First-principles data

AlCl3 on amorphous Si3N4 (4.3 NH2 and 4.3 NH per nm²), coverage 0.86 × 10¹⁴ cm⁻², molecular state; ωB97M-V//r2SCAN+rVV10 (remark: not checked against measurements; one small patch, and a learned potential made the glass; counts from the monomer, though the vapour can be largely dimers; the surface is metastable, as it has a lower form); adsorption energy (negative if bound) -2.56 eV
MeOH adsorbed on fluorinated monoclinic ZrO2(-111), with 18.0 F per nm², coverage 0.75 × 10¹⁴ cm⁻², molecular state; ωB97M-V//r2SCAN+rVV10 (remark: not checked against measurements; the surface is metastable, as it has a lower form; a bond of the surface opens); adsorption energy (negative if bound) -1.30 eV